First-principles data

ωB97M-V/SMD//B3LYP-D4 gives the Si–N bond-breaking reaction between HF and SiF$_{3}$-NHSiF$_{3}$ (silicon nitride in the cluster approximation) under aqueous conditions (3 additional explicit water molecules, 1 M etchant, associative mechanism) (remark: this method missed its lab check) a Gibbs energy ΔG of the fourth TS (silicon–nitrogen bond cleavage and hydrogen transfer) relative to the separate reactants at 25 °C of -20.1 kJ mol⁻¹ and a product-complex free energy at 25 °C, referenced to the free reactants of -38.0 kJ mol⁻¹.
LC-ωPBE-D3(BJ)/SMD//B3LYP-D4 gives the aqueous cleavage of the Si-N bond of Si(NH2)F2-N(SiH3)2 (a cluster model of silicon nitride) by H2F3⁻ (3 further explicit waters, etchant at 1 mol/L, associative path) (remark: this method missed its lab check) a relative Gibbs energy of TS4 (2 H transfers, 25 °C, separated reactants taken as zero) of -49.9 kJ mol⁻¹, a G(INT4, adduct) − G(separated reactants) at 25 °C of -89.2 kJ mol⁻¹, a ΔG of TS5 (Si–N cleavage) vs. separated reactants at 25 °C of -53.0 kJ mol⁻¹ and a product-complex free energy at 25 °C, referenced to the free reactants of -126.5 kJ mol⁻¹.
r²SCAN-D4/SMD//B3LYP-D4 gives the Si-O bond-breaking step in wet etching of SiO$_{2}$ (modeled by the Si(OSiH$_{3}$)(OH)$_{2}$-OSiH$_{3}$ cluster) by liquid water (in neat water with 4 additional explicit waters, associative route) (remark: this method missed its lab check) a ΔG(TS4) vs. separated reactants (Si–O cleavage, 25 °C) of 67.4 kJ mol⁻¹ and a product-complex free energy at 25 °C, referenced to the free reactants of 23.1 kJ mol⁻¹.
LC-ωPBE-D3(BJ)/SMD//B3LYP-D4 predicts that the aqueous cleavage of the Ta-O bond of TaO(OH)2-OTaO(OH)2 (a cluster model of Ta2O5) by acetic acid (3 further explicit waters, etchant at 1 mol/L, a path on which the metal first binds the new group) (remark: this method missed its lab check; includes the metal's uptake of water; the metal may hold too few waters; forms with a further bridge, which can be much lower, were left out) has a ΔG(TS4) vs. separated reactants (Ta–O cleavage, 25 °C) of -53.3 kJ mol⁻¹ and a product-complex free energy at 25 °C, referenced to the free reactants of -69.7 kJ mol⁻¹.
r²SCAN-D4/SMD//B3LYP-D4 predicts that the aqueous cleavage of the Ge-O bond of Ge(OH)F2-OSiH3 (a cluster model of SiGe's oxide) by HF (3 further explicit waters, etchant at 1 mol/L, associative path) (remark: this method missed its lab check) has a ΔG(TS4) vs. separated reactants (Ge–O cleavage, 25 °C) of 3.0 kJ mol⁻¹ and a product-complex free energy at 25 °C, referenced to the free reactants of -17.4 kJ mol⁻¹.
LC-ωPBE-D3(BJ)/SMD//B3LYP-D4 predicts that the aqueous SiF$_{3}$-N(CH$_{3}$)$_{2}$ + HF reaction (Si–N cleavage, SiCN cluster model) (3 additional explicit water molecules, 1 M etchant, associative mechanism) (remark: this method missed its lab check; no saddle was found, so a constrained structure stands in for it) has a ΔG(TS4) vs. separated reactants (Si–N cleavage, 25 °C) of -16.4 kJ mol⁻¹.
LC-ωPBE-D3(BJ)/SMD//B3LYP-D4 gives the aqueous cleavage of the Zn-O bond of Zn(OH)(H2O)2-OZn(OH)(H2O)2 (a cluster model of an oxide of In, Ga, Zn or Sn, such as IGZO or ITO) by two HF (3 extra explicit H2O, [preassociated etchant] = 1 M, via initial coordination of the entering group to the metal) (remark: this method missed its lab check; in ωB97M-V/SMD it lies below a neighboring minimum, so is no barrier from that side; includes the metal's uptake of water; the metal may hold too few waters; forms with a further bridge, which can be much lower, were left out) a ΔG(TS4) vs. separated reactants (Zn–O cleavage, 25 °C) of -28.6 kJ mol⁻¹.
PBE0-D3(BJ)/SMD//B3LYP-D4 gives Si–N bond cleavage in SiF$_{3}$-NHSiF$_{3}$ (silicon nitride cluster model) via acid hydrolysis with aqueous H$_{3}$O⁺ (3 additional explicit water molecules, 1 M etchant, associative mechanism) (remark: this method missed its lab check; probably too high, as the hydronium must stay beside the bond) a ΔG(TS4) vs. separated reactants (Si–N cleavage, 25 °C) of 34.7 kJ mol⁻¹ and a product-complex free energy at 25 °C, referenced to the free reactants of 9.1 kJ mol⁻¹.
ωB97M-V/C-PCM//B3LYP-D4 gives the aqueous cleavage of the Si-N bond of SiF3-NHSiH3 (a cluster model of silicon nitride) by H3PO4 with H3O⁺ (3 further explicit waters, etchant at 1 mol/L, its parts already together, associative path) (remark: this method missed its lab check) a Gibbs energy ΔG of the fourth TS (silicon–nitrogen bond cleavage and hydrogen transfer) relative to the separate reactants at 25 °C of 39.8 kJ mol⁻¹ and a product-complex free energy at 25 °C, referenced to the free reactants of -26.7 kJ mol⁻¹.
ωB97M-V/SMD//B3LYP-D4 predicts that the HF-containing peracetic acid (aq) oxidation of the Ge-Si bond of Ge(OH)$_{3}$-SiH$_{3}$ (SiGe cluster model) (microsolvated by 3 additional waters, 1 M etchant with its components preassociated, oxidation via a stepwise route) (remark: this method missed its lab check) has a ΔG(TS4) vs. separated reactants (Ge–Si cleavage, 25 °C) of 43.2 kJ mol⁻¹, a Gibbs energy of the fourth intermediate relative to the separated reactants (with the bond broken and nothing in its place, 25 °C) of -34.8 kJ/mol, a Gibbs energy of the fifth intermediate relative to the separated reactants (with the bond broken and nothing in its place, 25 °C) of -24.8 kJ/mol, a Gibbs energy of the sixth intermediate relative to the separated reactants (with the bond broken and nothing in its place, 25 °C) of -19.1 kJ/mol, a Gibbs energy of the seventh intermediate relative to the separated reactants (with the bond broken and nothing in its place, 25 °C) of -6.2 kJ/mol and a Gibbs energy of the eighth intermediate relative to the separated reactants (with the bond broken and nothing in its place, 25 °C) of -10.7 kJ/mol.
ωB97M-V/SMD//B3LYP-D4 predicts that the H$_{3}$PO$_{4}$-assisted aqueous reaction of H2O with the ring cluster SiF$_{2}$NH(SiH$_{2}$NH) (a model of silicon nitride) that breaks the Si–N bond of SiF$_{2}$-NH (3 additional explicit water molecules, 1 M etchant, associative mechanism) (remark: this method missed its lab check; in ωB97M-V/SMD it lies below a neighboring minimum, so is no barrier from that side) has a TS4 Gibbs energy ΔG referenced to the separate reactants at 25 °C (transfer of hydrogen) of -33.3 kJ mol⁻¹.
PBE0-D3(BJ)/SMD//B3LYP-D4 predicts that hydrolysis of the Si–N bond in the silicon nitride cluster model SiF$_{3}$-N(SiH$_{3}$)$_{2}$ by water in aqueous solution (in neat water with 4 additional explicit waters, associative route) (remark: this method missed its lab check) has a ΔG(TS4) vs. separated reactants (Si–N cleavage, 25 °C) of 16.8 kJ mol⁻¹ and a product-complex free energy at 25 °C, referenced to the free reactants of -14.4 kJ mol⁻¹.
ωB97M-V/C-PCM//B3LYP-D4 predicts that the reaction in which OH⁻, accompanied by N(CH$_{3}$)$_{4}$⁺, splits the Si–N bond of the silicon nitride model fragment Si(OH)$_{2}$F-NHSiH$_{3}$ in an aqueous medium (associative reaction path, 1 M etchant as a preformed complex, 3 added explicit waters) (remark: this method missed its lab check) has a ΔG(TS4) vs. separated reactants (Si–N cleavage, 25 °C) of -10.3 kJ mol⁻¹ and a product-complex free energy at 25 °C, referenced to the free reactants of -56.4 kJ mol⁻¹.
LC-ωPBE-D3(BJ)/SMD//B3LYP-D4 gives the reaction in which H$_{2}$O$_{2}$ in water oxidizes the indium–phosphorus bond of the InP model cluster In(OH)$_{2}$(H$_{2}$O)-PH$_{2}$ (explicit solvation by 3 extra waters, 1 molar etchant, oxidation in more than one elementary step) (remark: this method missed its lab check; includes the metal's uptake of water; the metal may hold too few waters) a relative Gibbs energy of TS4 (2 H transfers, 25 °C, separated reactants taken as zero) of -308.0 kJ mol⁻¹ and a ΔG of TS5 (In–P cleavage) vs. separated reactants at 25 °C of -294.8 kJ mol⁻¹.
ωB97M-V/C-PCM//B3LYP-D4 gives the aqueous reaction SiF$_{3}$-N(SiH$_{3}$)$_{2}$ + F⁻ (Si–N cleavage, SiN_x cluster model) (6 additional explicit water molecules, 1 M etchant, associative mechanism) (remark: this method missed its lab check) a ΔG(TS4) vs. separated reactants (Si–N cleavage, 25 °C) of -35.2 kJ mol⁻¹ and a product-complex free energy at 25 °C, referenced to the free reactants of -62.3 kJ mol⁻¹.
PBE0-D3(BJ)/SMD//B3LYP-D4 predicts that the aqueous cleavage of the Si-Si bond of SiF3-SiH2PH2 (a cluster model of phosphorus-doped silicon) by HF2⁻ (3 further explicit waters, etchant at 1 mol/L, associative path) (remark: this method missed its lab check; in ωB97M-V/SMD it lies below a neighboring minimum, so is no barrier from that side) has a relative Gibbs energy of TS4 (2 H transfers, 25 °C, separated reactants taken as zero) of 18.7 kJ mol⁻¹.
ωB97M-V/C-PCM//B3LYP-D4 gives the aqueous cleavage of the Ti-N bond of Ti(NH2)3-NHTi(NH2)3 (a cluster model of a nitrogen-rich nitride of Ti) by H2O2 (keeping its O-O bond) (1 M etchant, 3 more waters treated explicitly, bond from the metal to the incoming group forms first) (remark: this method missed its lab check; includes the metal's uptake of water; the metal may hold too few waters; forms with a further bridge, which can be much lower, were left out) a ΔG(TS4) vs. separated reactants (Ti–N cleavage, 25 °C) of -404.9 kJ mol⁻¹.